- Zn₄Au₃CuSr₂ [#115]: r²SCAN absorption cross section per particle volume (C_abs/V) for a small sphere immersed in water, 400 to 700 nm 21 μm²/μm³, absorption cross section per particle volume (C_abs/V) for a small sphere immersed in water, 700 to 1350 nm 4.0 μm²/μm³
- Sc3Ni3Al [Cmcm]: r²SCAN absorption cross section per particle volume (C_abs/V) for a small sphere immersed in water, 400 to 700 nm 18 μm²/μm³, absorption cross section per particle volume (C_abs/V) for a small sphere immersed in water, 700 to 1350 nm 5.9 μm²/μm³